Compound; System; Functional; Remark; Sn Bader charge [e]; Total Bader charge of the ligands [e]; Outward shift of the Sn atom [Å]; Shortest bond distance from the Sn atom to the surface [Å]; Number of surface bonds retained by the Sn atom
fluorinated rutile SnO2(110) surface with F coverage of 9.3 nm⁻²; "top Sn atom (originally bonded to 5 O and 1 F) carrying 1 acnac (the surface has 1 F fewer; acnac = 4-iminopent-2-en-2-olate), 1.29 nm² slab cell"; r2SCAN+rVV10; "a state may be metastable; sensitive to the slab's thickness"; 2.56; -0.38; 0.03; 2.05; 5